First-principles data

Formula; Symmetry; Method; Remark; Hole conductivity effective mass (directional harmonic mean) [m₀]
AuScO2; No. 166; mTASK; -; 0.424
AgNbO3; No. 148; revTPSS; -; 2.194
SrLa2S2F4; I4/mmm; PBEsol+D3; -; 0.614
orthorhombic CHN; -; EV93; doubtful; 3.379